{"compound": "ligand redistribution Al(C2H5)3(g) + SiH2Cl2(g) → Al(C2H5)2Cl(g) + SiH2ClCH2CH3(g)", "method": "transition-state theory with Eckart tunneling on PBE0-D3(BJ)//ωB97X-D3(BJ)", "remark": "not checked against measurements", "log10 of the bimolecular rate constant in cm³/(molecule·s) at 100 °C (high-pressure limit)": -21.5, "log10 of the bimolecular rate constant in cm³/(molecule·s) at 200 °C (high-pressure limit)": -20.3, "log10 of the bimolecular rate constant in cm³/(molecule·s) at 300 °C (high-pressure limit)": -19.5, "log10 of the bimolecular rate constant in cm³/(molecule·s) at 400 °C (high-pressure limit)": -18.8}
{"compound": "Br-exchanged Si(110):H (one H per top Si atom) with 9.6 H per nm² converted to Br", "system": "1.25 nm² supercell", "method": "rev-vdW-DF2//r²SCAN+rVV10", "remark": "a rebuilt layer, which a real surface needn't reach; r2SCAN+rVV10 missed its lab check on level shifts", "vacuum-level shift ΔE_vac from the unmodified surface, with the slab-interior potential as reference [eV]": 0.92}